Simulation summary

Compound, Symmetry, System, Functional, Result, experimental value
molybdenum nitride (MoN), P6̄m2, treated as non-magnetic, r²SCAN, formation energy -0.49 eV/atom, MoN (phase not stated): formation enthalpy = -17 kcal/mol
intermetallic NbMnCo₂, Fm3̄m, "double counting: fixed, kelvin: 1200", "PBEsol+DMFT at 1200 K with a fixed double counting, paramagnetic", paramagnet's gap by DMFT 0.0 eV; paramagnet's largest lasting local moment along one axis by DMFT 3.5 μB; largest instantaneous local moment along one axis by DMFT 3.63 μB, -
intermetallic LaPdZn, P6̄2m, -, r²SCAN, density 7.89 g/cm³; energy above competing phases 12 meV/atom; cohesive energy 3.88 eV/atom; states at Fermi level 0.67 per eV per atom, -
copper chromium bromide (CuCrBr₅), C2/m, -, r2SCAN+rVV10, density 4.76 g/cm³; cohesive energy 2.95 eV/atom, -
C₃NCl, P2₁/m, -, HSE06, calculated least direct gap 5.00 eV, -
thallium zinc bromide (TlZnBr₄), P3̄, -, r2SCAN+rVV10, volume 30.0 Å³/atom, -
zinc beryllium selenide (ZnBeSe₂), C222, -, r2SCANh, formation energy -0.92 eV/atom, -
lithium manganese nitride (Li₅Mn₆N₆), Pmm2, -, r²SCAN, largest atomic moment 3.17 μB; magnetisation 0.00 T; size of the spin polarisation at Fermi level 0.0 %, -
(S₂OF₂)(CF₄), P1, -, r2SCAN+D3, magnetic moment 0.00 μB/atom, -
BiNiO3, R3, -, r2SCAN+U, calculated least direct gap 1.20 eV, -
barium fluoride (BaF), Fm3̄m, -, PBE, largest atomic moment 0.13 μB; magnetisation 0.16 T; size of the spin polarisation at Fermi level 40 %; lead of parallel spins over the best other order 39 meV per magnetic atom, -
intermetallic CoNi₅, C2/m, -, r²SCAN, formation energy 0.00 eV/atom, -
rubidium lithium magnesium iodide (RbLiMgI₄), I4̄, -, r²SCAN, formation energy -1.41 eV/atom, -
BeCr2O7, P42/m, -, r2SCAN+U, volume 24.9 Å³/atom, -
PbCrSiO5, P-1, -, r2SCAN+U, calculated band gap 0.00 eV, -
LiYTe2, Fd-3m, -, HSE06, calculated least direct gap 1.63 eV, -